Calculated properties

Pt2 Si4 Ti1 W1 (space group P4/mmm, no. 123), neutral Ti antisite on the Pt site (next to 2 Pt, 8 Si and 4 W), supercell of 32 atoms | DFT (PBEsol) | density of states within about 0.4 eV of the Fermi level: 0.581 states/eV per atom
Ca1 Cd2 Cu9, slab model of the (100) surface, ~8 Å thick, outermost Cd replaced by Hg | N12-SX | density of states within about 0.2 eV of the Fermi level: 0.261 states/eV per atom
Pt3 Te8 Ti1 (space group P-3m1, no. 164) | rVV10 | density of states within about 0.4 eV of the Fermi level: 0.578 states/eV per atom
Ba2PtAl (space group R3m) | HSE06 hybrid DFT (remark: doubtful) | mean Fermi velocity: 3.381 10⁵ m/s
aluminum tetraoxycarbide (space group Cmc21, no. 36), substitutional Nb on the Al site (site 3 of 3), doped with 12.5% niobium | HISS (remark: doubtful) | theoretical widest gap near the Fermi level: 2.297 eV
WMo4Ge10 (space group Fmmm) | DFT (PBEsol) | formation energy: -0.2 eV per atom
Al5 Co2 Ir1 Ni2 (space group P4mm, no. 99), (110) slab, 4.1 Å thin film | DFT (PBEsol) | theoretical band gap: 0.0 eV
K2NbRuO6 (space group Fm-3m), neutral K vacancy, 30-atom cell | r2SCAN meta-GGA | mean outward shift of the defect site's first shell of neighbours: 0.004 Å | largest shift of a host atom: 0.070 Å
Al4 As1 Ga3 P6 (space group R3m, no. 160), neutral Ga vacancy defect (next to 3 As and 1 P), supercell of 56 atoms | r2SCAN+rVV10 (remark: doubtful: the moment doesn't fit the electron count, so bands are partly filled on this k-mesh) | net spin moment of the cell: 1.194 μB | largest spin moment on one atom: 0.368 μB
3R-copper indium oxide, substitutional P on the O site, sublattice concentration 1/14 | B3PW91 | theoretical gap between filled and empty levels: 0.000 eV | net spin moment of the cell: 1 μB | largest spin moment on one atom: 0.143 μB
Cs1 Rb1 S4 Sc2 (space group Pm, no. 6) | HSE06 hybrid DFT | energy of mixing from CsScS2 and RbScS2 in the R3m structure: 4.663 meV/atom
palladium tetrafluoride, substitutional Co on the Pd site in a sheet, sublattice concentration 1/4 | HSE06 hybrid DFT | theoretical widest gap near the Fermi level: 0.787 eV | theoretical gap between filled and empty levels: 0.787 eV | net spin moment of the cell: 3 μB | largest spin moment on one atom: 2.359 μB
Ir1 Li4 O4 (space group I4/m, no. 87), (110) slab, 10.1 Å thin film | TASK (remark: not the ground state) | largest spin moment on one atom: 1.894 μB
Co1 Fe2 Ni8 Pt1 (space group P2/m, no. 10), substitutional Zn on the Fe site, sublattice concentration 1/4 | HSE06 hybrid DFT | density of states within about 0.4 eV of the Fermi level: 0.293 states/eV per atom | spin polarisation near the Fermi level: -33.69 % | net spin moment of the cell: 27.2 μB | largest spin moment on one atom: 3.403 μB
Ag1 Pd4 Sc3 (space group R-3m, no. 166), neutral Sc vacancy defect (14-fold site), supercell of 32 atoms | r2SCAN meta-GGA | mean outward shift of the defect site's first shell of neighbours: -0.071 Å | largest shift of a host atom: 0.565 Å
Ba3 Nb2 O9 Sr1 (space group P-3m1, no. 164), substitutional C on the O site (6-fold site), sublattice concentration 1/18 | PBEsol+SOC | net spin moment of the cell: 2.001 μB | largest spin moment on one atom: 0.706 μB | largest orbital moment on one atom, in size: 0.007 μB
Cs2PuO2Br4 (space group C2/m) | DFT (PBEsol) | mean distance from Cs to its 11 nearest neighbours: 3.726 Å
ZrSnS2Se2 (space group Cc), neutral S vacancy (3-fold site), 24-atom cell | DFT-LDA | theoretical gap between filled and empty levels: 0.000 eV
Al12 Nb2 Ti1 W1 (space group Cmm2, no. 35), neutral C interstitial defect, relative to the pure elements, supercell of 48 atoms | DFT (PBEsol) | formation energy: 1.3 eV
Co2 Fe1 (space group C2/m, no. 12), (001) slab, 4.0 Å thin film | HISS | density of states within about 0.2 eV of the Fermi level: 0.291 states/eV per atom | spin polarisation near the Fermi level: -24.42 % | largest spin moment on one atom: 3.291 μB
Ni5 Si1 (space group Pmmn, no. 59), neutral B interstitial defect, 24-atom cell, Ni-rich growth conditions | DFT-LDA (remark: doubtful: it includes the strain energy of another functional's geometry) | formation energy: -0.2 eV
Cd1 S2 Te3 Zn4 (space group R3m, no. 160) | Stillinger-Weber (force field) | bulk modulus: 75 GPa
AgZnInSe3 (space group Cm), (010) surface, 6.2 Å film | r2SCAN meta-GGA | theoretical band gap: 1.5 eV
Al1 Ir1 Mg1 Rh1 (space group F-43m, no. 216), neutral Al vacancy defect, relative to the pure elements, supercell of 32 atoms | mBEEF (remark: doubtful: it includes the strain energy of another functional's geometry) | formation energy: 5.9 eV